Computed values

When the silver nickel chloride AgNi2Cl7 [P2/c] is calculated with r²SCAN, the largest atomic magnetic moment is 1.59 μ_B, the magnetisation μ0M is 0.09 T and the FM stabilisation energy against the most favourable competing order is -5 meV per magnetic atom. When the cesium beryllium vanadium oxide CsBeVO4 [P63] is calculated with r²SCAN+rVV10, the shear modulus is 38 GPa and the Young modulus is 92 GPa. When La2AgAl [P4/mmm] is calculated with r²SCAN, the ρ_calc is 6.20 g/cm3, the cohesion energy is 3.92 eV/atom and the Fermi-level density of states is 0.807 per eV per atom. We ran r²SCANh on the strontium cadmium selenide SrCdSe2 [R-3m] and found that its magnetic moment per atom is 0.0 μB per atom. When the potassium vanadium fluoride KVF3 [P63/mmc] is calculated with r²SCAN+U, the largest atomic magnetic moment is 2.19 μ_B, the magnetisation μ0M is 0.00 T and the FM stabilisation energy against the most favourable competing order is -130 meV per magnetic atom. When As2 Mn1 O4 [P21] is calculated with r²SCANh, the r²SCANh bandgap Eg is 4.44 eV and the offset of the lowest direct bandgap above the fundamental bandgap with the r2SCANh hybrid functional is 0.00 eV. We ran r²SCAN on the yttrium niobium beryllium sulfide Y2NbBe4S [P3m1] and found that its ρ_calc is 4.19 g/cm3, its energy relative to competing phases is 287 meV/atom, its cohesion energy is 4.55 eV/atom and its Fermi-level density of states is 0.38 per eV per atom. When the magnesium vanadium oxide MgV2O4 [P21/c] is calculated with r²SCAN+U, the ΔHf is -2.6 eV/atom. We ran r²SCAN on H2 Ni3 O6 [P-1] and found that its magnetic moment per atom is 0.0 μB per atom. When double perovskite Ba2MnMoO6 [Fm-3m] (start: r²SCAN) is calculated with G0W0 from r²SCAN, the Eg (G0W0/r2SCAN) is 2.04 eV, the minimum spin-conserving direct band gap (r2SCAN+G0W0) is 2.04 eV, the CBM exchange splitting ΔEex (G₀W₀/r²SCAN) is 0.00 eV and the valence band edge spin splitting (G0W0 on r2SCAN) is 0.00 eV. We ran r²SCAN on ThAu2Ge2 [C2/m] and found that its average volume per atom is 21 Å^3/atom. We ran r²SCAN on Cr1 Ge3 O8 [Cmmm] and found that its magnetic moment per atom is 0.0 μB per atom. When the magnesium aluminum selenide MgAl2Se4 [R-3m] is calculated with DD-r²SCANH with spin-orbit coupling, the DD-r²SCANH direct–fundamental gap difference Eg,dir − Eg is 0.00 eV. When the lutetium chloride LuCl3 [Immm] is calculated with GGA-PBE, the calculated smallest direct band-gap energy Eg,dir is 4.48 eV. We ran r²SCAN on GdV2B6 [P6/mmm] and found that its ρ_calc is 6.59 g/cm3, its energy relative to competing phases is 69 meV/atom, its cohesion energy is 6.31 eV/atom and its Fermi-level density of states is 0.29 per eV per atom. When LiCoGe2 [Cmcm] is calculated with r²SCAN, the ρ_calc is 6.16 g/cm3, the energy relative to competing phases is 68 meV/atom, the cohesion energy is 3.65 eV/atom and the Fermi-level density of states is 0.43 per eV per atom.